Q: What does HSE06+BSE give for YAlO3 in Imma?
A: The n$_{BSE}$(589 nm) is 2.084.
As measured, YAlO3 (Pnma) has a refractive index of 1.95 (single crystal, at 370 nm, Ce-activated).

Task: estimate the WC result for the tin silicide SnSi$_{3}$ in P3m1.
Answer: computed band gap 0.00 eV

Task: estimate the DFT-PBEsol result for zircon-type O$_{4}$ScV (P = 2 GPa).
Answer: softest optical mode frequency at q = 0 (negative if unstable) 89.03 cm⁻¹

Q: What does PET-OMat-S (machine-learned potential) give for Ge$_{3}$N$_{8}$PbSi$_{2}$ in R$\bar{3}$m?
A: The softest optical mode frequency at q = 0 (negative if unstable) is 86.03 cm⁻¹, the κ$_{l}$,avg (300 K) is 10.40 W m⁻¹ K⁻¹, the κ$_{lat}$ ⊥ c at 300 K is 8.678 W m⁻¹ K⁻¹, the phonon thermal conductivity along the c-axis at 300 K is 13.84 W m⁻¹ K⁻¹ and the orientation-averaged phonon thermal conductivity at 300 K for isotopically pure material is 10.64 W m⁻¹ K⁻¹.

Task: estimate the PET-OMAD-S (machine-learned potential) result for the potassium iridium telluride KIrTe$_{2}$ in P$\bar{3}$m1 (remark: without LO-TO splitting).
Answer: highest Γ-point phonon frequency 176 cm⁻¹

Task: estimate the MN12-SX result for Ga2SSe2 in Imm2.
Answer: computed lowest direct bandgap 2.487 eV

Task: estimate the hybrid DFT (HSE06) result for intermetallic Nb$_{2}$VMn$_{3}$ in P4/mmm (+3% equibiaxial strain in (110), other strain components zero).
Answer: computed band gap 0.00 eV

Task: estimate the DFT-PBEsol result for CHfNTi in P$\bar{6}$m2 (remark: without LO-TO splitting).
Answer: highest Γ-point phonon frequency 694 cm⁻¹